With DFT (r2SCAN), we obtain for the (110) facet of zircon-type terbium chromate(V) (outermost layer 2 O, subsurface TbCr, pattern: 2 of 2 that end so) (remark: 4f moments left out) a μ_loc (topmost Cr atoms) of 0.39 μ_B.
With r2SCAN+U, we obtain for the CoMgSrF6 (10-12) surface (P-31c) (outermost layer 2 F, subsurface 2 F and MgCo) a μ_loc (topmost Co atoms) of 2.57 μ_B.